Simulation summary

Within r2SCAN, the (S_O + Va_Zn) complex in zincite (zinc monoxide) (charge 0, atom: Zn with 3 O at 1.97 to 1.98 Å and 1 S at 2.36 Å, 2.0 Å from the defect) is found to have a net Bader charge on Zn in the ground state of 1.16 e and a change in Zn Bader charge relative to the perfect crystal of -0.11 e.